First-principles data

NdCo2Ru2B4 (P-4) by r²SCAN+rVV10 (remark: 4f moments left out) => net spin moment 0.00 μB/atom
NiErSi2 (Cmcm, #63) by r²SCAN+rVV10 (remark: 4f moments left out) => net spin moment 0.00 μB/atom
BiPb3Rb3O6 (R3, #146) by r²SCAN => net spin moment 0.00 μB/atom
BaPdIn2 (Cmcm) by r²SCAN => net spin moment 0.00 μB/atom
Ta4K2Cs2S11 (C2, #5) by r²SCAN => net spin moment 0.00 μB/atom
Pb2PoSe (R-3m) by r²SCAN => net spin moment 0.00 μB/atom
LaNiCuGe2 (I-4m2) by r²SCAN+rVV10 => net spin moment 0.00 μB/atom
ThP2O7 (P212121, #19) by r²SCAN => net spin moment 0.00 μB/atom
PtNiY3 (R3, #146) by r²SCAN => net spin moment 0.00 μB/atom
ZnThSi (P63/mmc, #194) by r²SCAN => net spin moment 0.00 μB/atom
delta-GaSe by r²SCAN+rVV10 => net spin moment 0.00 μB/atom
TaOI2 (Pmma) by r²SCAN+rVV10 => net spin moment 0.00 μB/atom
Bi2Cu2Ti4Cs (P4/mmm, #123) by r²SCAN => net spin moment 0.00 μB/atom
BaPt2B2 (Cmcm) by r²SCAN => net spin moment 0.00 μB/atom
T-NbYO4 by HSE06 => net spin moment 0.00 μB/atom
Na2SiS3 (Cmc21, #36) by r²SCAN => net spin moment 0.00 μB/atom